compound  system  method  remark  C_Q(¹¹⁵In) [MHz]  ηQ
amorphous InGaZnO4 with a low mass density of 5.24 g cm⁻³  In atom (with a share of the trapped electrons; neighbours O at 2.16, 2.17, 2.32 and 2.39 Å; nearest metal Ga at 2.64 Å; 2.59 Å from the defect) at an O vacancy holding one H (charge -1; as H on metal; the missing O was bonded to 2 Ga and 1 Zn; nearest metals Ga at 2.0 Å, Ga at 2.2 Å, In at 2.6 Å, Zn at 2.6 Å and Ga at 3.3 Å)  LAK on r2SCAN geometries  such values missed their lab check, which had only other elements; a learned potential made the glass; it may ionize in a larger cell; metals trap two of the electrons, and in HSE06 such forms are almost never as stable as charge +1  -254  0.59